{"compound": "scheelite-type strontium chromate(VI)", "method": "r2SCAN", "D_calc [g/cm3]": 4.08, "cohesive energy per atom [eV per atom]": 5.31, "measured": "SrCrO4 (monoclinic, P21/c): density = 3.895 g/cm³ (288 K)"}
{"compound": "MnGaAl2Sb3Se", "space_group": "R3m", "method": "HSE06", "D_calc [g/cm3]": 4.52, "formation energy ΔEcp relative to the most competing phases [meV/atom]": 44}
{"compound": "Zr2TaNb6Pb", "space_group": "P4/mmm", "method": "PBEsol", "D_calc [g/cm3]": 9.86, "N(EF) [per eV per atom]": 1.12}
{"compound": "Ca5Sm2Rh", "space_group": "Cmcm", "method": "PBEsol", "D_calc [g/cm3]": 3.48, "N(EF) [per eV per atom]": 1.05}